We ran r²SCAN on a dilute Cd impurity in rhombohedral Zr₃C (R-3m, no. 166) and found that its heat of solution of Cd is -0.81 eV, its heat of solution of Cd at saturation is -0.42 eV and its change of volume by one atom of Cd is -1.9 Å³.

We ran r²SCAN on a dilute Cd impurity in orthorhombic Ta₅B₆ (Cmmm, no. 65) and found that its heat of solution of Cd is 3.16 eV, its heat of solution of Cd at saturation is 3.16 eV and its change of volume by one atom of Cd is 2.7 Å³.

When a dilute Cd impurity in orthorhombic CuY₂Ge₃ (Fmmm, no. 69) is calculated with r²SCAN, the heat of solution of Cd is 0.86 eV, the heat of solution of Cd at saturation is 0.86 eV and the change of volume by one atom of Cd is 10.1 Å³.

When a dilute Cd impurity in monoclinic Ti₅HfC₅ (C2/m, no. 12) is calculated with r²SCAN, the heat of solution of Cd is 3.00 eV, the heat of solution of Cd at saturation is 3.08 eV and the change of volume by one atom of Cd is 5.0 Å³.